ZnMgHgCdSe$_{4}$ [Aem2, orthorhombic]
functional: DFT (PBEsol)
remark: doubtful: it includes the strain energy of another functional's geometry
excess enthalpy over a mechanical mixture of Pmm2 CdHgZn$_{2}$Se$_{4}$ and Pmm2 CdHgMg$_{2}$Se$_{4}$: 0.269 meV per atom